We ran optB88-vdW//rev-vdW-DF2 on the CHCHCHCCH* → CHCHCCH* + CH* step on the Ni/Si-terminated NiSi(010) slab (bulk axes ordered b < a < c) (remark: the same calculation in rev-vdW-DF2 missed its lab check) and found that its activation energy from the adsorbed reactant is 1.37 eV.
When the bond scission of adsorbed CH2CCHC that gives CHCCHC* and H* on ruthenium (10-15) is calculated with RPBE//rev-vdW-DF2, the activation energy from the adsorbed reactant is 0.99 eV.
When Al(CH3)3_ads → Al(CH3)2_ads + CH3_ads on the Rh(111) slab (areal density of preadsorbed CH3 = 7.0 nm⁻²) (in-plane cell area 1.01 nm²) is calculated with rev-vdW-DF2 (remark: this method missed its lab check on clean surfaces' barriers; the saddle has no imaginary mode on a rigid slab; the saddle is mainly another motion than the bond's breaking), the activation energy from the adsorbed reactant is 0.64 eV and the transition-state energy relative to the gas-phase reactant is 0.16 eV.
When the bond scission of adsorbed MoO2 that gives MoO* and O* on molybdenum (321) is calculated with rev-vdW-DF2 (remark: this method missed its lab check), the activation energy from the adsorbed reactant is 0.96 eV.
We ran optB88-vdW//rev-vdW-DF2 on AlBr2I* ⟶ AlBr2* + I* at the Al-terminated (110) facet of γ-phase TiAl (remark: the same calculation in rev-vdW-DF2 missed its lab check; the saddle is mainly another motion than the bond's breaking) and found that its activation energy from the adsorbed reactant is 0.06 eV and its transition-state energy relative to the gas-phase reactant is -2.10 eV.
When the reaction CCCC* → CCC* + C* on Si-terminated C54-TiSi2(111) is calculated with RPBE//rev-vdW-DF2 (remark: the surface itself rearranges), the activation energy from the adsorbed reactant is 1.15 eV.
When the bond scission of adsorbed CH3CH2C(O)CHCCHCH that gives CH3CH2C(O)CHCCHC* and H* on iridium (211) is calculated with rev-vdW-DF2 (remark: this method missed its lab check), the activation energy from the adsorbed reactant is 0.83 eV.
When the reaction Al(CH3CH(CH2)CH3)3* → Al(CH3CH(CH2)CH3)2* + CH3CH(CH2)CH3* on Al-terminated RuAl(100) is calculated with r2SCAN+rVV10//rev-vdW-DF2 (remark: the same calculation in rev-vdW-DF2 missed its lab check), the activation energy from the adsorbed reactant is 0.85 eV and the transition-state energy relative to the gas-phase reactant is -0.82 eV.
We ran optB88-vdW//rev-vdW-DF2 on the reaction N2* → 2 N* on N/Ti-terminated TiN(100) (remark: the same calculation in rev-vdW-DF2 missed its lab check; a much lower path may exist) and found that its activation energy from the adsorbed reactant is 3.60 eV and its transition-state energy relative to the gas-phase reactant is 3.08 eV.
When the reaction cyclo[C(CH2CH3)(Si)CHCHCHCH]* → (EtCp)* + Si* on Si-terminated NiSi2(111) is calculated with r2SCAN+rVV10//rev-vdW-DF2 (remark: the same calculation in rev-vdW-DF2 missed its lab check), the activation energy from the adsorbed reactant is 1.02 eV.
We ran r2SCAN+rVV10//rev-vdW-DF2 on the elementary step cyclo[C(CC)CCHCHCH]_ads → CCHCHCHCCC_ads at the Al/Co-terminated CoAl(110) surface (remark: the same calculation in rev-vdW-DF2 missed its lab check; the slab's lower magnetic state isn't used) and found that its activation energy from the adsorbed reactant is 0.93 eV.
When dissociation of adsorbed SiH3Cl into SiH2Cl* and H* on Si-terminated CoSi2(111) is calculated with rev-vdW-DF2 (remark: this method missed its lab check; DFT didn't follow the whole path), the activation energy from the adsorbed reactant is 0.33 eV and the transition-state energy relative to the gas-phase reactant is 0.04 eV.
When splitting of chemisorbed CH2CHCHCH2 into adsorbed CH2CHCHCH and a hydrogen adatom on Al-terminated θ-CuAl2(001) is calculated with optB88-vdW//rev-vdW-DF2 (remark: the same calculation in rev-vdW-DF2 missed its lab check), the activation energy from the adsorbed reactant is 1.72 eV and the transition-state energy relative to the gas-phase reactant is -0.18 eV.
We ran optB88-vdW//rev-vdW-DF2 on the dissociation of CH3* into CH2* and H* on N-terminated ε-TaN(10-11) (remark: the same calculation in rev-vdW-DF2 missed its lab check) and found that its activation energy from the adsorbed reactant is 0.62 eV.
When the reaction HCl* → Cl* + H* on Al/Ni-terminated NiAl(110) precovered with 8.5 O per nm² (in-plane cell area 0.94 nm²) is calculated with r2SCAN+rVV10//rev-vdW-DF2 (remark: the same calculation in rev-vdW-DF2 missed its lab check on clean surfaces' barriers; the barrier may be too high, as the path starts above the reactants' lowest state; the surface itself rearranges; the layer rearranges into a higher form than its reference, and a lower one may exist), the activation energy from the adsorbed reactant is 0.81 eV, the transition-state energy relative to the gas-phase reactant is 0.51 eV and the ΔEa,app (covered − clean), with gas-phase reference states is 0.61 eV.
When the reaction PtI2(a) → PtI(a) + I(a) on PtSi(011), Si termination, b < a < c axis convention is calculated with RPBE//rev-vdW-DF2, the activation energy from the adsorbed reactant is 0.19 eV.